Compound & System & Theory & O-C separation at the saddle point for the dissociating bond [Å] & Absolute value of the transition-state imaginary frequency, frozen slab [cm⁻¹] & net QTAIM charge on the adsorbate in the transition state [e] & Zero-point energy correction to the forward activation energy [eV] \\
\hline
the reaction HCOOH* → CHOH* + O* on Ru(0001) precovered with 5.9 CH3 per nm² & 1.02 nm² cell & rev-vdW-DF2 & 1.87 & 240 & -0.72 & -0.01 \\
HCOOH* → CHOH* + O* on Ir(111) with 2.5 nm⁻² of preadsorbed N,N'-dimethylacetamidinate & 1.61 nm² cell, Me-amd: N,N'-dimethylacetamidinate & rev-vdW-DF2 & 2.06 & 344 & -0.70 & -0.03 \\